DFT results

When C at the Σ3 (111)[1-10] symmetric tilt grain boundary in bcc W (one solute atom per 0.70 nm²) is calculated with r2SCAN (remark: this method missed its lab check), the segregation energy from an interstitial site in bulk W (negative if bound) (most stable site) is -3.19 eV.